Calculated properties

KLi2LaBi2 (space group P-3m1) / GW (G₀W₀@HSE06) / theoretical band gap 1.17 eV
MnCoC2 (space group Amm2), at 6 GPa / HISS / theoretical band gap 0.00 eV
Cs4Cu2PSb (space group Amm2) / hybrid DFT (HSE06) / theoretical band gap 1.77 eV
Na₃TeF (space group Pm3̄m), +1.5% (001) biaxial strain / DFT (PBEsol) / theoretical band gap 2.02 eV
MnRhAsO (space group Pmmn), ++−− spin pattern / DFT-LDA / theoretical band gap 0.00 eV
ordered InAu₂Sb₀.₅As₀.₅ (space group I4/mmm) / WC / theoretical band gap 0.00 eV
Ir₃Co (space group I4/mmm), under uniaxial strain of -2% in the [001] direction / OFR2 / theoretical band gap 0.00 eV
RuTiTaO₆ (space group P4₂nm), (001)-plane biaxial strain: -1.5%, cell clamped out of plane / hybrid DFT (HSE06) / theoretical band gap 1.64 eV
Hf₂AlN (space group R3m) / DFT (r2SCAN) / theoretical band gap 0.00 eV
BaAu₂Si (space group R3m) / PBEsol+D3(BJ) / theoretical band gap 0.00 eV
Ti₂TaAl₃ (space group Cmmm) / AM05 / theoretical band gap 0.00 eV
Pb₂MgMoO₆ (space group C2/m) / MS-PBEl / theoretical band gap 1.43 eV
C₁₀H₈BI₂N₂ (space group P1̄) / HSE06+D3(BJ) / theoretical band gap 0.00 eV
Fe₆CN₂ (space group P3̄1m), under 15 GPa pressure / hybrid DFT (HSE06) / theoretical band gap 0.00 eV
TiW (space group I4₁/amd) / PBEsol+DMFT / theoretical band gap 0.00 eV
La₄Ir₃Ge (space group Pmm2), under 4.5 GPa pressure / DFT (r2SCAN) / theoretical band gap 0.00 eV